compound & symmetry & case & theory & remark & result \\
\hline
Hf$_{2}$SnGeO$_{8}$ & No. 47 & neutral vacant Ge site, 48-atom supercell & DFT (r2SCAN) & - & total magnetization of the cell 4 μ_B; maximum local spin moment 0.735 μ_B \\
intermetallic ScPd$_{14}$Zn & No. 123 & Au dopant on a Pd site (site 2 of 5), 7.14% Au substitution & DFT-PBEsol & - & density of electronic states g(E) within roughly 0.4 eV on either side of the Fermi level 0.981 states/eV per atom \\
indium gallium antimonide InGa$_{6}$Sb$_{7}$ & No. 1 & neutral vacant Ga site (site 1 of 6), 28 atoms per supercell, pure elements as reference & DFT-PBEsol & doubtful & formation energy 1.85 eV \\
hafnium telluride Hf$_{2}$Te & - & slab model of the (100) surface, t ≈ 8 Å, outermost Hf atoms replaced with Ti & DFT-PBEsol & - & magnetic moment per atom 0.11 μ_B/atom \\
Ag$_{2}$CdSiS$_{4}$ (1 0 0) & No. 121 & 11.0 Å thick layer & PET-MAD-S 1.6 (machine-learned potential) & - & specific surface energy 0.70 J m-2 \\
La$_{2}$Sb$_{4}$O$_{8}$BrCl & No. 139 & - & hybrid DFT (HSE06) & - & atomic volume 16.9 Å3/atom \\
intermetallic Zr$_{3}$Re$_{8}$Al & No. 156 & - & DFT (r2SCAN) & - & volumetric mass density 14.61 g cm⁻³; mean distance to the closest neighbouring atom 2.715 Å; a-axis length 5.238 Å; cell length c 8.564 Å; mean nearest-neighbour (NN) distance of zirconium for a coordination number of 16 3.107 Å \\
beryllium zinc telluride Be$_{2}$ZnTe$_{3}$ & No. 9 & Ag dopant on a Zn site, 1 in every 6 substituted & MS1 & doubtful: it includes the strain energy of another functional's geometry & energy of substitution 1.37 eV \\